Computed values

[ωB97M-V//ωB97X-D3(BJ)] gas-phase dissociation GeH2(iBu)⁻ → GeH(iBu) + H⁻ (remark: not checked against measurements): ΔE of dissociation at 0 K = 3.06 eV
[PBEsol on r2SCAN+rVV10 geometries] free-standing (111) slab of monoclinic (P21/c) Hf0.5Zr0.5O2 with 3 cation layers, Hf and Zr in alternate planes, with 4 H2O taken up on each face per 49 Å² cell (remark: not checked against measurements; sensitive to the arrangement of H): absolute difference in E_vac between the top and bottom surfaces = 0.11 eV
[HSE06 on r2SCAN+rVV10 geometries] Mg,O-codoped wurtzite Al0.75Sc0.25N with 4.17% of the cation sites occupied by Mg and 4.17% of the anion sites by O, stress-free, one quasi-random Al34Sc12Mg2N46O2 cell, uniform polarization reversal through the layered hexagonal structure: calculated bandgap (at the transition state) = 3.11 eV
[r2SCAN+rVV10] a free-standing (001) film of 6 cation layers cut from monoclinic (P21/c) ZrO2, with 1 × (O added as a peroxide) on each face per 27 Å² cell (remark: not checked against measurements; rough): ΔE(S→T) = 4.0 eV
[rev-vdW-DF2] CH3CHC on Ru(10-11) (remark: this method missed its lab check): formation energy referenced to gas-phase CH4 and H2 = 1.61 eV
[PBEsol on rescaled r2SCAN geometries] Cu-Al compound CuAl2 (space group I4/mcm), free-standing [100] nanowire (d = 1.35 nm), 60 atoms per repeat, as Al40Cu20 (remark: not checked against measurements; partly reconstructed from the ideal cut): energy per atom relative to the bulk crystal at 0 K = 0.417 eV per atom, surface excess energy based on nominal area at 0 K = 1.57 J m⁻²
[B2GP-PLYP-D3(BJ)//ωB97X-D3(BJ)] gas-phase dissociation Rh(C5Me5)(CO) → Rh(C5Me5) + CO (remark: not checked against measurements; a ground state's spin is unsure): dissociation energy at 0 K = 2.55 eV
[rev-vdW-DF2//r2SCAN+rVV10] amorphous Ta2O5 with 4.7 OH per nm², reaction HfCp2Cl2 → HfC10H10Cl* + Cl* (HfCp2Cl2 = dichlorobis(cyclopentadienyl)hafnium), 1.27 nm² cell (remark: r2SCAN+rVV10 missed its lab check on barriers; one patch of a glass that a learned potential made; the slab has a lower form): E_TS − E_IS, with the adsorbed state as initial state (IS) = 0.73 eV, saddle-point energy relative to the isolated reactants = -0.55 eV
[ωB97M(2)//PBE0-D3(BJ)] the gas-phase reaction Al(C2H5)2Br → AlH(C2H5)Br + C2H4 (remark: the same calculation in ωB97M-V missed its lab check on main-group barriers): ΔH‡ at 298 K for one step = 143.5 kJ/mol
[r2SCAN + spin-orbit coupling + Boltzmann transport with a constant mean free path] Sc-Ni-Sn compound ScNi4Sn (space group F-43m), r2SCAN structure (remark: not checked against measurements): relative resistivity change in a transverse magnetic field (orbital effect, averaged over three axes, B times mean free path of 100 T nm) = 2.0 %, relative resistivity change in a transverse magnetic field (orbital effect, averaged over three axes, B times mean free path of 1000 T nm) = 42 %, longitudinal orbital magnetoresistance Δρ/ρ at Bℓ = 100 T nm, averaged over three axes = 1.1 %, longitudinal orbital magnetoresistance Δρ/ρ at Bℓ = 1000 T nm, averaged over three axes = 19 %
[DD-RSH-CAM] α-Ga2O3, point defect B_{Ga} (remark: this charge state isn't settled): d_min(B–O), q = +4 = 1.39 Å, distance of the B atom from the lattice site, charge +4 = 0.98 Å, d_min(B–O), q = +3 = 1.41 Å, distance of the B atom from the lattice site, charge +3 = 0.93 Å, d_min(B–O), q = +1 = 1.40 Å, distance of the B atom from the lattice site, charge +1 = 0.80 Å
[RPBE//r2SCAN+rVV10] Mo(110) with 0.9×10¹⁴ F/cm² on its terrace, etch step *MoO2 + *F → MoO2F(g) (the Mo is an adatom, and takes F from the terrace), 1.12 nm² cell (remark: not checked against measurements): ΔE‡ = 0.41 eV, reverse reaction barrier with the products still adsorbed = 0.18 eV